Computed values

According to LAK, YB2C2 (space group P4/mbm) (r2SCAN structure) has an areal ballistic conductance for transport normal to the (001) plane of 0.537 ×10¹⁵ S/m², an areal ballistic conductance for transport normal to the (100) plane of 0.498 ×10¹⁵ S/m², an areal ballistic conductance for transport normal to the (110) plane of 0.504 ×10¹⁵ S/m², an areal ballistic conductance for transport normal to the (101) plane of 0.500 ×10¹⁵ S/m² and an areal ballistic conductance for transport normal to the (111) plane of 0.505 ×10¹⁵ S/m².
At the r²SCAN + spin-orbit coupling level, HfAu3 (space group Pmmn) (r2SCAN structure, axes a < c < b) shows an areal ballistic conductance for transport normal to the (111) plane of 0.486 ×10¹⁵ S/m².
According to LAK, WNiP<sub>2</sub> (space group P6<sub>3</sub>/mmc) (r2SCAN structure) has an areal ballistic conductance for transport normal to the (0001) plane of 0.327 ×10¹⁵ S/m², an areal ballistic conductance for transport normal to the (10-10) plane of 0.316 ×10¹⁵ S/m², an areal ballistic conductance for transport normal to the (11-20) plane of 0.311 ×10¹⁵ S/m² and an areal ballistic conductance for transport normal to the (10-11) plane of 0.320 ×10¹⁵ S/m².
At the HSE06 hybrid DFT level, La3In4Ge (space group I4/mcm) (r2SCAN structure) shows an areal ballistic conductance for transport normal to the (001) plane of 0.226 ×10¹⁵ S/m², an areal ballistic conductance for transport normal to the (100) plane of 0.262 ×10¹⁵ S/m², an areal ballistic conductance for transport normal to the (110) plane of 0.256 ×10¹⁵ S/m², an areal ballistic conductance for transport normal to the (101) plane of 0.253 ×10¹⁵ S/m² and an areal ballistic conductance for transport normal to the (111) plane of 0.250 ×10¹⁵ S/m².
According to r2SCAN meta-GGA, RbC8 (space group Fddd) (r2SCAN structure, axes a < b < c) has an areal ballistic conductance for transport normal to the (001) plane of 0.0752 ×10¹⁵ S/m², an areal ballistic conductance for transport normal to the (100) plane of 0.431 ×10¹⁵ S/m², an areal ballistic conductance for transport normal to the (010) plane of 0.412 ×10¹⁵ S/m², an areal ballistic conductance for transport normal to the (110) plane of 0.413 ×10¹⁵ S/m², an areal ballistic conductance for transport normal to the (101) plane of 0.422 ×10¹⁵ S/m² and an areal ballistic conductance for transport normal to the (011) plane of 0.387 ×10¹⁵ S/m².
At the HSE06 hybrid DFT level, fluorite-type PtSn<sub>2</sub> (space group Fm-3m) (r2SCAN structure) shows an areal ballistic conductance for transport normal to the (001) plane of 0.470 ×10¹⁵ S/m², an areal ballistic conductance for transport normal to the (110) plane of 0.502 ×10¹⁵ S/m² and an areal ballistic conductance for transport normal to the (111) plane of 0.533 ×10¹⁵ S/m².
According to r2SCAN meta-GGA, SrZn<sub>2</sub> (space group Imma) (r2SCAN structure, axes a < c < b) has an areal ballistic conductance for transport normal to the (001) plane of 0.376 ×10¹⁵ S/m², an areal ballistic conductance for transport normal to the (100) plane of 0.367 ×10¹⁵ S/m², an areal ballistic conductance for transport normal to the (010) plane of 0.383 ×10¹⁵ S/m², an areal ballistic conductance for transport normal to the (110) plane of 0.371 ×10¹⁵ S/m², an areal ballistic conductance for transport normal to the (101) plane of 0.375 ×10¹⁵ S/m² and an areal ballistic conductance for transport normal to the (011) plane of 0.377 ×10¹⁵ S/m².
At the LAK level, half-Heusler MgCuBi (r2SCAN structure) shows an areal ballistic conductance for transport normal to the (001) plane of 0.223 ×10¹⁵ S/m², an areal ballistic conductance for transport normal to the (110) plane of 0.227 ×10¹⁵ S/m² and an areal ballistic conductance for transport normal to the (111) plane of 0.231 ×10¹⁵ S/m².
According to DFT (PBEsol), CaPt<sub>2</sub> (space group P6<sub>3</sub>/mmc) (r2SCAN structure) has an areal ballistic conductance for transport normal to the (0001) plane of 0.341 ×10¹⁵ S/m², an areal ballistic conductance for transport normal to the (10-10) plane of 0.368 ×10¹⁵ S/m², an areal ballistic conductance for transport normal to the (11-20) plane of 0.385 ×10¹⁵ S/m² and an areal ballistic conductance for transport normal to the (10-11) plane of 0.377 ×10¹⁵ S/m².
At the LAK level, A15 Nb3Os (space group Pm-3n) (r2SCAN structure) shows an areal ballistic conductance for transport normal to the (001) plane of 0.639 ×10¹⁵ S/m², an areal ballistic conductance for transport normal to the (110) plane of 0.689 ×10¹⁵ S/m² and an areal ballistic conductance for transport normal to the (111) plane of 0.720 ×10¹⁵ S/m².
According to LAK, Hf<sub>3</sub>Si<sub>2</sub> (space group P4/mbm) (r2SCAN structure) has an areal ballistic conductance for transport normal to the (001) plane of 0.547 ×10¹⁵ S/m², an areal ballistic conductance for transport normal to the (100) plane of 0.438 ×10¹⁵ S/m², an areal ballistic conductance for transport normal to the (110) plane of 0.418 ×10¹⁵ S/m², an areal ballistic conductance for transport normal to the (101) plane of 0.521 ×10¹⁵ S/m² and an areal ballistic conductance for transport normal to the (111) plane of 0.511 ×10¹⁵ S/m².
According to HSE06 hybrid DFT, Ba<sub>3</sub>Al<sub>5</sub> (space group P6<sub>3</sub>/mmc) (r2SCAN structure) has an areal ballistic conductance for transport normal to the (0001) plane of 0.246 ×10¹⁵ S/m², an areal ballistic conductance for transport normal to the (10-10) plane of 0.188 ×10¹⁵ S/m², an areal ballistic conductance for transport normal to the (11-20) plane of 0.190 ×10¹⁵ S/m² and an areal ballistic conductance for transport normal to the (10-11) plane of 0.209 ×10¹⁵ S/m².
At the TASK level, MgPd5P (space group P4/mmm) (remark: not checked against measurements) shows an areal ballistic conductance for transport normal to the (001) plane of 0.454 ×10¹⁵ S/m², an areal ballistic conductance for transport normal to the (100) plane of 0.343 ×10¹⁵ S/m², an areal ballistic conductance for transport normal to the (110) plane of 0.365 ×10¹⁵ S/m², an areal ballistic conductance for transport normal to the (101) plane of 0.411 ×10¹⁵ S/m², an areal ballistic conductance for transport normal to the (111) plane of 0.406 ×10¹⁵ S/m² and a direction-averaged specific Sharvin conductance of 0.415 ×10¹⁵ S/m².
At the DFT (PBEsol) level, BaBi3 (space group Pm-3m) (r2SCAN structure) (remark: without dispersion, so weakly bound layers or chains may lie too far apart; the lattice has imaginary phonons at 295 K in one or more functionals) shows an areal ballistic conductance for transport normal to the (001) plane of 0.546 ×10¹⁵ S/m², an areal ballistic conductance for transport normal to the (110) plane of 0.541 ×10¹⁵ S/m² and an areal ballistic conductance for transport normal to the (111) plane of 0.552 ×10¹⁵ S/m².
According to r2SCAN meta-GGA, Y<sub>5</sub>Pt<sub>3</sub> (space group P6<sub>3</sub>/mcm) (r2SCAN structure) has an areal ballistic conductance for transport normal to the (0001) plane of 0.493 ×10¹⁵ S/m², an areal ballistic conductance for transport normal to the (10-10) plane of 0.281 ×10¹⁵ S/m², an areal ballistic conductance for transport normal to the (11-20) plane of 0.279 ×10¹⁵ S/m² and an areal ballistic conductance for transport normal to the (10-11) plane of 0.421 ×10¹⁵ S/m².
At the HSE06 hybrid DFT level, BaAlGe (space group P-6m2) (r2SCAN structure) (remark: the lattice has imaginary phonons at 295 K in one or more functionals) shows an areal ballistic conductance for transport normal to the (0001) plane of 0.222 ×10¹⁵ S/m², an areal ballistic conductance for transport normal to the (10-10) plane of 0.375 ×10¹⁵ S/m², an areal ballistic conductance for transport normal to the (11-20) plane of 0.370 ×10¹⁵ S/m² and an areal ballistic conductance for transport normal to the (10-11) plane of 0.336 ×10¹⁵ S/m².